DFT results

At the HSE06 level, a slab model of the (100) surface of W3Al8 (thickness ≈ 13 Å, indexed as {320} in the underlying tetragonal cell, Ti substituted for the outermost Al) shows a computed band gap of 0.00 eV.
According to HSE06, a (0001) film of Cu2Sn3 (about 13 Å thick) has a computed band gap of 0.00 eV.
At the HSE06 level, β-MoB shows a computed band gap of 0.00 eV. As measured, MoB (Cmcm) has a band gap of 0 eV (β, metallic, no gap).
According to SCAN+rVV10, Cu2ZnSiS3Se (Cm) has a computed band gap of 1.34 eV.
According to vdW-DF2, Sc2Zn2Si (C2/m) has a computed band gap of 0.00 eV.
At the PBEsol level, the (11-20) Sc2In3N5 surface (R3m) (t_film = 5.2 Å) shows a computed band gap of 0.68 eV.
According to r2SCAN, KNa5As2 (Immm) has a computed band gap of 0.19 eV.
According to HSE06, the (110) Sr4Mg3Zn2 surface (C2/m) (t_film = 17.0 Å) has a computed band gap of 0.00 eV.
According to HSE06, PbCl3 (Fm-3m) has a computed band gap of 1.05 eV.
According to HSE06, the (100) CaPd2In7 surface (I4/mmm) (t_film = 4.6 Å) has a computed band gap of 0.00 eV.
At the r²SCAN+SOC level, the (001) ZrTi2V2N5 surface (I4/mmm) (t_film = 10.6 Å) shows a computed band gap of 0.00 eV.
According to PBE0@PBE, 1T-HfSe2 (P-3m1) has a computed band gap of 1.91 eV. When HfSe2 (P-3m1) is measured, the band gap is 1.13 eV (CdI2 type, indirect, optical absorption).